Simulation summary

* InGaAs2 [#8]: PBEsol highest zone-centre vibration of the computed cell 255.4 cm⁻¹, energy of mixing from InAs and GaAs in the P63mc structure 7.813 meV/atom
* AuInSn [#46]: r2SCAN formation energy -0.1 eV per atom
* Ga3BP4 [Pmm2]: PET-MAD-S 1.6 (machine-learned potential) (remark: without LO-TO splitting) highest zone-center phonon 649 cm⁻¹
* Ta2Nb2AsP3 [#8]: PET-OMat-S (machine-learned potential) transverse speed of sound in a polycrystal 3.408 km/s, elastic Debye temperature 443.7 K